Simulation summary

| Formula | Space group | System | Theory | Remark | Formation enthalpy [eV] |
|---|---|---|---|---|---|
| Hg5O4Br2 | Ibam | neutral Br-on-Hg antisite (site 3 of 3), 44-atom cell, from the pure elements | MACE-MPA-0 (machine-learned potential) | - | 1.3 |
| In6P2As3Sb | P1 | neutral In monovacancy (site 6 of 6), 24-atom supercell, referenced to the pure elements | PET-OMat-S (machine-learned potential) | - | 3.1 |
| NiAgAl3 | P3m1 | neutral Ag-on-Ni antisite, 45-atom supercell, referenced to the pure elements | r2SCAN meta-GGA | - | 1.9 |
| MgZn6Te7 | R3m | neutral Zn monovacancy (site 2 of 6), 42-atom supercell, referenced to the pure elements | HSE06 hybrid DFT | doubtful: it includes the strain energy of another functional's geometry | 3.3 |
| RbHgTlCl6 | P312 | neutral Tl self-interstitial, 27-atom supercell, referenced to the pure elements | r2SCAN-L | doubtful: it includes the strain energy of another functional's geometry | -0.6 |
| Mo2C | Pnnm | neutral O interstitial, 24-atom simulation cell, Mo-rich chemical potentials | DFT-LDA | doubtful: it includes the strain energy of another functional's geometry | -1.2 |
| La2MnIr3Si4 | P-4m2 | neutral Mn-on-La antisite, 30-atom supercell, referenced to the pure elements | PET-OMat-S (machine-learned potential) | - | 3.4 |
| Sc5RhPd4 | P4/mmm | neutral Pd monovacancy (8-fold site), 40-atom supercell, referenced to the pure elements | r2SCAN meta-GGA | doubtful: a label or description may not fit the structure that was computed | 2.2 |
| RbK2Ag3Sb2 | R-3m | neutral Rb monovacancy, 32-atom supercell, referenced to the pure elements | mBEEF | doubtful: it includes the strain energy of another functional's geometry | 2.1 |
| Pb7SSe5Te | Cm | neutral Pb monovacancy (site 5 of 7), 42-atom supercell, referenced to the pure elements | DFT (PBEsol) | - | 2.1 |
| BN | F-43m | neutral B vacancy, 54-atom cell, B-rich | SevenNet-l3i5 (machine-learned potential) | - | 7.6 |
| MgTaRuCo | F-43m | neutral Co-on-Mg antisite, 32-atom supercell, referenced to the pure elements | DFT (PBEsol) | - | 1.1 |